Calculated properties

Ga dangling bond (backed by two As and one O) with added Cl near the interface of Al2O3 on Ga-terminated GaAs(001), 0.5 Å from interface 2 on the GaAs side, bottom cation-terminated GaAs(001) surface in contact with Al2O3 by r2SCAN (remark: one site in one model; the site was built around H, so may be tight; a lower structure may be missing; not checked against measurements) -> passivation energy referenced to molecular Cl2 (negative = exothermic, EF at mid-gap of GaAs) -2.41 eV, passivation reaction energy (negative if exothermic) from HCl, releasing 1/2 H2 (Fermi level at mid-gap of GaAs) -1.44 eV
O vacancy with added Cl near the amorphous SiO2/amorphous InGaZnO4 interface (model 2), a-InGaZnO4 side of interface 1, d = 6.6 Å by HSE06 (remark: one site in one model; a nearby site is lower; a lower state of another sort isn't counted; a lower structure may be missing; not checked against measurements) -> passivation energy with respect to molecular Cl2 for EF at midgap of amorphous InGaZnO4 (exothermic < 0) -1.68 eV, energy change on passivation from HCl, evolving 1/2 H2, with the Fermi level at midgap of amorphous InGaZnO4 (exothermic < 0) -0.70 eV
Ga dangling bond (backed by three N) with added Cl near the interface of SiO2 on the polar faces of GaN, distance from interface 1 0.7 Å, within GaN, (0001) Ga-face in contact with SiO2 by HISS (remark: one site in one model; the site was built around H, so may be tight; a lower structure may be missing; the passivant also bonds to other atoms; not checked against measurements) -> passivation energy referenced to molecular Cl2 (negative = exothermic, EF at mid-gap of GaN) -1.07 eV, passivation reaction energy (negative if exothermic) from HCl, releasing 1/2 H2 (Fermi level at mid-gap of GaN) -0.05 eV
SiO2/Si(001) interface, Si dangling bond (backed by three Si, a model of the Pb1 centre) with added Cl near the interface, Si side of interface 2, d = 0.7 Å by HSE06 (remark: one site in one model; the site was built around H, so may be tight; a lower structure may be missing; not checked against measurements) -> energy of passivation with Cl2 molecules as the source or sink of atoms (EF midway between the Si VBM and CBM, negative if exothermic) -2.31 eV, passivation energy with HCl, releasing 1/2 H2 (negative if exothermic, Fermi level at Si midgap) -1.33 eV
O vacancy with added Cl near the amorphous Al2O3/amorphous InGaZnO4 interface, a-Al2O3 side of interface 1, d = 0.6 Å by HISS (remark: one site in one model; a lower structure may be missing; not checked against measurements) -> passivation energy with respect to molecular Cl2 for EF at midgap of amorphous InGaZnO4 (exothermic < 0) 0.62 eV, energy change on passivation from HCl, evolving 1/2 H2, with the Fermi level at midgap of amorphous InGaZnO4 (exothermic < 0) 1.64 eV
O vacancy with added Cl near the amorphous HfO2/amorphous In2O3 interface, a-HfO2 side of interface 1, d = 0.0 Å by HISS (remark: one site in one model; a lower structure may be missing; not checked against measurements) -> passivation energy with respect to molecular Cl2 for EF at midgap of amorphous In2O3 (exothermic < 0) 0.16 eV, energy change on passivation from HCl, evolving 1/2 H2, with the Fermi level at midgap of amorphous In2O3 (exothermic < 0) 1.18 eV